Calculated properties

Calculations on monoclinic C4H9As7 (space group No. 11) with rVV10 yield a mean distance from the As site to its 2 nearest neighbours of 2.102 Å.

Calculations on monoclinic CsRbAgAs (space group No. 11) with DFT-HSE06 yield a mean distance from the As site to its 2 nearest neighbours of 2.548 Å.